{"formula": "orthorhombic CaZnIn", "sg": "Pnma", "case": "neutral In(Zn), 24-site supercell", "xc": "optB88-vdW", "density of states within about 0.4 eV of the Fermi energy [states/eV per atom]": 0.416}
{"formula": "double perovskite Ba2YOsO6", "case": "Zr(Y), 1 out of 4", "xc": "DFT-PBEsol", "remark": "not the ground state", "density of states within about 0.4 eV of the Fermi energy [states/eV per atom]": 0.305, "spin polarisation of the electronic states near the Fermi level [%]": 9.88, "net μ_spin per cell [Bohr magnetons]": 9.878}
{"formula": "MgPtGa3", "sg": "I4mm", "xc": "r2SCAN+SOC", "density of states within about 0.4 eV of the Fermi energy [states/eV per atom]": 0.317}
{"formula": "cubic Sc4O", "sg": "Pm-3m", "case": "W(Sc) (12-fold site), 1 out of 32", "xc": "MS-B86bl", "density of states within about 0.4 eV of the Fermi energy [states/eV per atom]": 1.301}
{"formula": "rock-salt InSe", "case": "vanadium at the indium position, dopant: V, 6.25%", "xc": "DFT-PBEsol", "density of states within about 0.4 eV of the Fermi energy [states/eV per atom]": 0.409, "spin polarisation of the electronic states near the Fermi level [%]": 0.28, "net μ_spin per cell [Bohr magnetons]": 2.523, "largest on-site spin moment [Bohr magnetons]": 2.139}
{"formula": "tetragonal TaMo3", "sg": "P4/mmm", "xc": "r2SCAN+D3(BJ)-ATM+SOC", "density of states within about 0.4 eV of the Fermi energy [states/eV per atom]": 0.477}
{"formula": "rhombohedral BaNiCu2", "sg": "R3m", "case": "neutral V(Cu) (site 2 of 2), 32-site supercell", "xc": "DFT-PBEsol", "density of states within about 0.4 eV of the Fermi energy [states/eV per atom]": 0.599}
{"formula": "monoclinic Ba4PtPdBr2", "sg": "P2/m", "case": "neutral V(Pd), 32-site supercell", "xc": "DFT-r2SCAN", "density of states within about 0.4 eV of the Fermi energy [states/eV per atom]": 0.559}
{"formula": "orthorhombic In5Al", "sg": "Cmmm", "case": "neutral V(In) (site 3 of 3), 36-site supercell", "xc": "HSE12", "density of states within about 0.4 eV of the Fermi energy [states/eV per atom]": 0.391}
{"formula": "Hf2Pd9Bi", "sg": "P4/mmm", "case": "neutral C interstitial, 24-atom cell", "xc": "r2SCAN+SOC", "density of states within about 0.4 eV of the Fermi energy [states/eV per atom]": 0.383}
{"formula": "CoFe", "sg": "P-6m2", "case": "Ni substituting for Fe, 1 in 18", "xc": "DFT-PBEsol", "remark": "doubtful: it relaxed to a cell whose proportions differ from the given one's by over 8%", "density of states within about 0.4 eV of the Fermi energy [states/eV per atom]": 1.528, "spin polarisation of the electronic states near the Fermi level [%]": 18.06, "net μ_spin per cell [Bohr magnetons]": 21.27, "largest on-site spin moment [Bohr magnetons]": 1.839}
{"formula": "TiMo2Mn", "sg": "F-43m", "xc": "mBEEF", "density of states within about 0.4 eV of the Fermi energy [states/eV per atom]": 0.754}
{"formula": "tetragonal NiAl2O4", "sg": "I4_1/amd", "case": "Be(Ni), 1 out of 4", "xc": "DFT-r2SCAN", "remark": "doubtful: the run may have ended in a false, metastable or unconverged electronic or spin state", "density of states within about 0.4 eV of the Fermi energy [states/eV per atom]": 0.038}
{"formula": "monoclinic BaCaN4", "sg": "C2", "xc": "DFT-PBEsol", "density of states within about 0.4 eV of the Fermi energy [states/eV per atom]": 0.461}
{"formula": "Fe9Al15O32", "sg": "C2/m", "case": "Cl substituting for O (site 11 of 12), 1 in 32", "xc": "DFT (LDA)", "remark": "not the ground state", "density of states within about 0.4 eV of the Fermi energy [states/eV per atom]": 0.451, "spin polarisation of the electronic states near the Fermi level [%]": -92.31, "net μ_spin per cell [Bohr magnetons]": 36.03, "largest on-site spin moment [Bohr magnetons]": 3.631}
{"formula": "orthorhombic Co2N", "sg": "Pbcn", "case": "neutral Co(N), 24-site supercell", "xc": "DFT-r2SCAN", "remark": "doubtful", "density of states within about 0.4 eV of the Fermi energy [states/eV per atom]": 0.802, "spin polarisation of the electronic states near the Fermi level [%]": -28.42, "net μ_spin per cell [Bohr magnetons]": 9.29, "largest on-site spin moment [Bohr magnetons]": 1.867}
{"formula": "rhombohedral Y8CP3S4", "sg": "R-3m", "case": "neutral V(S) (site 1 of 2), 32-site supercell", "xc": "DFT-PBEsol", "density of states within about 0.4 eV of the Fermi energy [states/eV per atom]": 0.356}
{"formula": "tetragonal NbRu3Si2", "sg": "P4/mmm", "case": "neutral V(Ru) (14-fold site), 24-site supercell", "xc": "DFT-r2SCAN", "density of states within about 0.4 eV of the Fermi energy [states/eV per atom]": 0.485}
{"formula": "orthorhombic Ta14MoW", "sg": "Cmmm", "xc": "DFT-PBEsol", "density of states within about 0.4 eV of the Fermi energy [states/eV per atom]": 1.202, "formation energy referenced to the Cmmm phases of Ta7Mo and Ta7W [meV atom⁻¹]": 0.393}
{"formula": "rhombohedral SrAu2Cu", "sg": "R-3m", "case": "Ag(Cu), 1 out of 8", "xc": "BEEF-vdW", "density of states within about 0.4 eV of the Fermi energy [states/eV per atom]": 0.283}
{"formula": "monoclinic Hf3Nb3TiC7", "sg": "Cm", "case": "neutral V(Nb) (site 2 of 3), 42-site supercell", "xc": "DFT-r2SCAN", "density of states within about 0.4 eV of the Fermi energy [states/eV per atom]": 0.224}
{"formula": "tetragonal ZrGaAl2", "sg": "P4/mmm", "case": "neutral V(Zr), 32-site supercell", "xc": "DFT-PBEsol", "density of states within about 0.4 eV of the Fermi energy [states/eV per atom]": 0.354}
{"formula": "triclinic Y8IrZn2", "sg": "P-1", "case": "neutral Ir(i), 33-site supercell", "xc": "DFT-PBEsol", "density of states within about 0.4 eV of the Fermi energy [states/eV per atom]": 0.887}
{"formula": "MgY3Sc3Se8", "sg": "R-3m", "case": "neutral Sc interstitial, 30-atom cell", "xc": "HSEsol", "density of states within about 0.4 eV of the Fermi energy [states/eV per atom]": 0.369}
{"formula": "rhombohedral Zr2GaN", "sg": "R-3m", "xc": "DFT-r2SCAN", "density of states within about 0.4 eV of the Fermi energy [states/eV per atom]": 0.365, "modulus of rigidity (Hill average) [GPa]": 83.85, "Young's modulus (Voigt–Reuss–Hill average) [GPa]": 212.5, "C11 [GPa]": 280.6, "C12 [GPa]": 77.94, "C13 [GPa]": 104.4}
{"formula": "monoclinic Sr4Au5Ge3", "sg": "Cm", "xc": "SOGGA", "density of states within about 0.4 eV of the Fermi energy [states/eV per atom]": 0.349}
{"formula": "tetragonal La2Ni4GaSi3", "sg": "P-4m2", "case": "neutral Ga(Si) (4-fold site), 30-site supercell", "xc": "DFT-PBEsol", "density of states within about 0.4 eV of the Fermi energy [states/eV per atom]": 0.730}
{"formula": "orthorhombic Ge8SiC", "sg": "Imm2", "xc": "GFN1-xTB (tight binding)", "density of states within about 0.4 eV of the Fermi energy [states/eV per atom]": 0.097}
{"formula": "hexagonal YCu4Ga6", "sg": "P-6m2", "case": "Si(Ga) (12-fold site), dopant: Si, 16.7%", "xc": "DFT-r2SCAN", "density of states within about 0.4 eV of the Fermi energy [states/eV per atom]": 0.280}
{"formula": "La2Cu7AgSi4", "sg": "Cm", "xc": "DFT-r2SCAN", "density of states within about 0.4 eV of the Fermi energy [states/eV per atom]": 0.322, "formation energy referenced to the Cmmm phases of LaAg4Si2 and LaCu4Si2 [meV atom⁻¹]": 4.069}
{"formula": "cubic Ni6BSn2", "sg": "Fm-3m", "xc": "DFT-HSE06", "density of states within about 0.4 eV of the Fermi energy [states/eV per atom]": 0.402}
{"formula": "cubic Ti3Ga", "sg": "Pm-3n", "case": "neutral V(Ti), 32-site supercell", "xc": "DFT-HSE06", "density of states within about 0.4 eV of the Fermi energy [states/eV per atom]": 0.821}